{"compound": "Hf6NO", "space_group": "R-3", "method": "DFT (r2SCAN)", "D(E) averaged from about 0.4 eV below to about 0.4 eV above EF [states/eV per atom]": 0.476}
{"compound": "Al4In2N3P3", "space_group": "P3m1", "method": "rSCAN", "D(E) averaged from about 0.4 eV below to about 0.4 eV above EF [states/eV per atom]": 0.041}
{"compound": "Al5MnOs6", "space_group": "Cmmm", "system": "on the lattice of MnFe6Al5", "method": "SCAN+rVV10", "D(E) averaged from about 0.4 eV below to about 0.4 eV above EF [states/eV per atom]": 0.432, "spin polarisation near the Fermi level [%]": 1.15, "highest spin magnetic moment among all atomic sites [μ_B]": 2.123}
{"compound": "O7PbPr2Sc2", "space_group": "I4/mmm", "system": "at 6 GPa", "method": "r2SCAN-L", "D(E) averaged from about 0.4 eV below to about 0.4 eV above EF [states/eV per atom]": 0.658, "spin polarisation near the Fermi level [%]": 99.90, "highest spin magnetic moment among all atomic sites [μ_B]": 1.846}
{"compound": "HfSi8Zr3", "space_group": "Cm", "system": "Imm2 order", "method": "hybrid DFT (HSE06)", "D(E) averaged from about 0.4 eV below to about 0.4 eV above EF [states/eV per atom]": 0.224}
{"compound": "Al2HfTi2Zn2", "space_group": "Cm", "system": "Cm order with 50% unlike pairs", "method": "r2SCAN+SOC", "D(E) averaged from about 0.4 eV below to about 0.4 eV above EF [states/eV per atom]": 0.685}
{"compound": "GaHgIr2", "space_group": "Pm-3m", "method": "DFT-PBEsol", "D(E) averaged from about 0.4 eV below to about 0.4 eV above EF [states/eV per atom]": 0.447}
{"compound": "Ge3Bi2Te6", "space_group": "R3m", "method": "rVV10", "D(E) averaged from about 0.4 eV below to about 0.4 eV above EF [states/eV per atom]": 0.243}